Calculated properties

## Ba2HfS4 (space group I4/mmm, no. 139)
HLE16 results
median of the energy distribution of optical transitions: 5.412 eV